a vacancy on the C site near the SiO2-on-4H-SiC(1-100) interface (in 4H-SiC, d = 2.1 Å from interface 2, site CN = 4 (Si)) was studied in DFT-r2SCAN (remark: one site in one model; the same calculation in HSE06 missed its lab check), where its trap energy ET − EV for the 0/-1 transition, with EV of 4H-SiC equals 2.19 eV and its trap energy ET − EV for the -1/-2 transition, with EV of 4H-SiC equals 2.53 eV.